Computed values

amorphous In-Zn oxide (In:Zn = 2:1), O atom (of a hydroxyl; neighbours In at 2.13 Å (which has 6 O), In at 2.16 Å (6 O); H at 0.992 Å; 0.99 Å from the defect) at interstitial H (charge +1; as a hydroxyl; nearest metals In at 2.6 Å, In at 2.7 Å, In at 3.0 Å, In at 3.1 Å and In at 3.1 Å) by HSE06 ΔSCF on r2SCAN geometries (remark: a learned potential made the glass; includes a lasting rearrangement of the glass; without the cell's charged background, about 0.2 eV higher per unit of positive charge) -> core-level O 1s binding-energy shift (relative to its element's mean in the defect-free film) 0.89 eV
amorphous In2O3, O atom (of a hydroxyl; neighbours In at 2.17 Å (which has 4 O), In at 2.19 Å (6 O); H at 0.975 Å; 0.97 Å from the defect) at interstitial H (charge -1; as a hydroxyl; nearest metals In at 2.5 Å, In at 2.6 Å, In at 2.7 Å, In at 2.9 Å and In at 3.0 Å) by HSE06 ΔSCF on r2SCAN geometries (remark: a learned potential made the glass; it may ionize in a larger cell; metals trap two of the electrons, and in HSE06 such forms are almost never as stable as charge +1; without the cell's charged background, about 0.2 eV higher per unit of positive charge) -> core-level O 1s binding-energy shift (relative to its element's mean in the defect-free film) 1.36 eV
Si(100)-(2×1), with one NH2 and one H on each dimer, and every NH2 on the same side of the row, O atom (bonded to 2 Si of the surface; O-surface Si 1.65 to 1.67 Å) of reacted RuO4 (split into ORu (on Si) and 3 × O (on Si)), coverage 0.85 per nm² by HSE06 ΔSCF on r2SCAN+rVV10 geometries (remark: not checked against measurements; other products may be lower) -> core-level O 1s binding-energy shift (relative to O bonded to Ru in gaseous RuO4) -4.03 eV
bare Mo(110), O atom (bonded to C and Si, and to Mo of the surface; one of 3 alike) of intact adsorbed Si(nPr)(OMe)3, coverage 0.65 per nm² by RPBE ΔSCF on r2SCAN+rVV10 geometries (remark: not checked against measurements; at best metastable, as a reacted form is lower) -> core-level O 1s binding-energy shift (relative to O bonded to C and Si in gaseous Si(nPr)(OMe)3, after adding the adsorbate-free surface's work function) 0.17 eV
β-gallium oxide, Ca_Ga–Be_Ga center, charge 0, on the Ga site with 4 O at 1.84 to 1.87 Å and the Ga site with 6 O at 1.94 to 2.08 Å, atom: O with 1 O at 1.51 Å, 1 Be at 1.72 Å, 1 Ga at 2.16 Å and 1 Ca at 2.40 Å, 1.7 Å from the defect by r2SCAN ΔSCF (remark: such values missed their lab check; less sure, as charge may have moved towards the hole) -> core-level O 1s binding-energy shift (relative to the same site in the perfect crystal) 1.98 eV, core-level O 1s binding-energy shift (relative to the mean over O's sites in the perfect crystal) 1.76 eV, final-state (screening) part of the O 1s shift (relative to the same site in the perfect crystal) -0.03 eV
amorphous Al2O3 on bixbyite In2O3(001), O atom (bonded to 1 H at 0.98 Å and 3 In at 2.27 to 2.30 Å; bonded to the added H; 2.8 Å into the bixbyite In2O3 from the interface) at Hf on In's site with added H (charge +2; 3.6 Å into the bixbyite In2O3 from the interface) in a stack by r2SCAN ΔSCF on HSE06 geometries (remark: atoms' shifts narrowly missed their lab check; one small model of the interface) -> core-level O 1s binding-energy shift (relative to the mean line inside the bixbyite In2O3 without the defect) 2.56 eV
low-cristobalite SiO2 (101) facet terminated by single silanols at 4.9/nm², O atom (in F4HO2W; bonded to H and O; donating an H bond to O) of the adsorbed product of the step O-WF5* + H2O2 → O-WF4(OOH)* + HF (earlier: WF6 binds at O-H and loses F as HF), coverage 0.61 per nm² by HSE06 ΔSCF on r2SCAN+rVV10 geometries (remark: not checked against measurements; the product may have lower forms; less sure, as electrons probably drifted into a level that the hole pulls down) -> core-level O 1s binding-energy shift (relative to O bonded to H and O in gaseous H2O2) -1.13 eV
a-SiO2 on a-InGaZnO4, O atom (bonded to 1 Ga at 1.85 Å, 1 Zn at 1.92 Å and 1 In at 2.12 Å; 2.8 Å from the defect's centre; 4.1 Å into the amorphous InGaZnO4 from the interface) at an O vacancy (charge +2; 2.2 Å into the amorphous InGaZnO4 from the interface) in a stack by PBEsol ΔSCF on HSE06 geometries (remark: atoms' shifts narrowly missed their lab check; one small model of the interface; includes a wider rearrangement of the stack; an unsure alignment; the defect has rebonded away from its first site) -> core-level O 1s binding-energy shift (relative to the mean line inside the amorphous InGaZnO4 without the defect) 0.12 eV, initial-state part of the O 1s shift (relative to the mean line inside the amorphous InGaZnO4 without the defect) 0.05 eV, final-state (screening) part of the O 1s shift (relative to the mean line inside the amorphous InGaZnO4 without the defect) 0.07 eV
clean (010)-oriented NiSi surface (Pnma convention, b shorter than a and c), O atom (bonded to C and Ti) of intact adsorbed Ti(OMe)4, coverage 0.89 per nm² by PBEsol ΔSCF on r2SCAN+rVV10 geometries (remark: not checked against measurements; the thin slab distorts; the surface is metastable, as it has a lower form; partly dissociated, with a bond stretched by over 18%) -> core-level O 1s binding-energy shift (relative to O bonded to C and Ti in gaseous Ti(OMe)4, after adding the adsorbate-free surface's work function) -0.29 eV
amorphous phase of In-Ga-Zn-O with 1:4:1 cation stoichiometry, O atom (of a hydroxyl; neighbours Ga at 1.92 Å (which has 5 O), Zn at 2.17 Å (5 O), Zn at 2.31 Å (5 O); H at 0.984 Å; 0.98 Å from the defect) at interstitial H (charge -1; as a hydroxyl; nearest metals Ga at 2.5 Å, Zn at 2.5 Å, Ga at 2.5 Å, Ga at 2.5 Å and Ga at 2.7 Å) by HSE06 ΔSCF on r2SCAN geometries (remark: a learned potential made the glass; metals trap two of the electrons, and in HSE06 such forms are almost never as stable as charge +1; includes a lasting rearrangement of the glass; without the cell's charged background, about 0.2 eV higher per unit of positive charge) -> core-level O 1s binding-energy shift (relative to its element's mean in the defect-free film) 0.38 eV
SiO2 on the polar planes of GaN, O atom (bonded to 1 Si at 1.59 Å and 1 Ga at 1.78 Å with an angle of 123°; 2.8 Å from the defect's centre; 1.5 Å into the amorphous SiO2 from the interface at the N face (000-1) of GaN) at an N dangling bond (backed by three Ga) with S in place of the N (charge 0; 0.4 Å into the GaN from the interface at the N face (000-1) of GaN) in a stack by r2SCAN ΔSCF on HSE06 geometries (remark: atoms' shifts narrowly missed their lab check; one small model of the interface) -> core-level O 1s binding-energy shift (relative to the mean line inside the amorphous SiO2 without the defect) -1.49 eV
orthorhombic Hf0.5Zr0.5O2(100) film on an amorphous Al2O3 substrate, O atom (bonded to 3 Al at 1.81 to 1.83 Å; 2.6 Å from the defect's centre; 2.3 Å into the amorphous Al2O3 from the interface) at an O vacancy (charge +2; at the interface) in a stack by PBEsol ΔSCF on HSE06 geometries (remark: atoms' shifts narrowly missed their lab check; one small model of the interface; the alloy is an ordered stand-in; includes this model's interface dipole) -> core-level O 1s binding-energy shift (relative to the mean line inside the orthorhombic Hf0.5Zr0.5O2 without the defect) 1.30 eV, initial-state part of the O 1s shift (relative to the mean line inside the orthorhombic Hf0.5Zr0.5O2 without the defect) 0.33 eV, final-state (screening) part of the O 1s shift (relative to the mean line inside the orthorhombic Hf0.5Zr0.5O2 without the defect) 0.97 eV